Computed values

Cr8N (space group P42/mnm) | HSE06 | calculated electronic band gap: 0.00 eV